Simulation summary

According to LAK on r2SCAN geometries, a Zn atom (bonded to 4 O; 2.35 Å from the defect) at an O vacancy holding two H (charge +2; as one H on metal and a hydroxyl; the missing O was bonded to 4 Zn; nearest metals Zn at 1.9 Å, Zn at 2.0 Å, Zn at 2.2 Å, Zn at 2.4 Å and Zn at 2.7 Å) in amorphous In-Zn oxide (In:Zn = 1:5) (remark: such values missed their lab check; a learned potential made the glass; the sign means little, as η is near 1) has a ⁶⁷Zn NMR quadrupolar coupling parameter C_Q of 29.0 MHz.
According to HSE06 on r2SCAN geometries, a Zn atom (bonded to 4 O at 1.86 to 2.13 Å) in amorphous oxide of Ga and Zn in the atomic ratio 1:2 (defect-free, melt-quenched sample 3) (remark: such values missed their lab check; a learned potential made the glass) has a ⁶⁷Zn NMR quadrupolar coupling parameter C_Q of -32.5 MHz.
According to DFT-r2SCAN, a Zn atom (bonded to 4 O; 3.46 Å from the defect) at an O vacancy (charge 0; the missing O was bonded to 1 Ga and 3 Zn; nearest metals Zn at 1.4 Å, Zn at 1.8 Å, Zn at 1.9 Å, Ga at 3.0 Å and Zn at 3.4 Å) in amorphous oxide of Ga and Zn in the atomic ratio 1:5 (remark: such values missed their lab check; a learned potential made the glass; includes a lasting rearrangement of the glass) has a ⁶⁷Zn NMR quadrupolar coupling parameter C_Q of 20.8 MHz and a ηQ of 0.79.
According to LAK on r2SCAN geometries, a Zn atom (bonded to 4 O; 3.66 Å from the defect) at an O vacancy holding two H (charge +2; as one H on metal and a hydroxyl; the missing O was bonded to 2 Ga and 1 Zn; nearest metals Ga at 1.5 Å, Zn at 2.4 Å, Ga at 2.5 Å, Zn at 3.1 Å and Zn at 3.3 Å) in amorphous oxide of Ga and Zn in the atomic ratio 1:1 (remark: such values missed their lab check; a learned potential made the glass) has a ⁶⁷Zn NMR quadrupolar coupling parameter C_Q of 31.5 MHz.